First-principles data

Ga3TeSe2 in Cm by HSE06+D3(BJ) -> average volume per atom 25 A^3/atom